aminated monoclinic HfO2(001), with 3.8 bridging NH2 and 3.8 bridging OH per nm², surface Hf atom (bonded to 5 O and N, and to O of the adsorbate; 1.2 Å below the adsorbate-free surface's top heavy atom; one of 2 alike) beside reacted acetylacetone (enol) (split into C5H7O2 (on Hf) and H (on N)), coverage 0.95 per nm² by r²SCAN+rVV10 (remark: the surface is metastable, as it has a lower form; other products may be lower) -> shortest Hf-O bond distance 2.01 Å, distance from Hf to its farthest bonded O neighbor 2.23 Å, Hf–N bond length 2.23 Å, interatomic distance of the Hf-O bond (substrate to adsorbate) 2.22 Å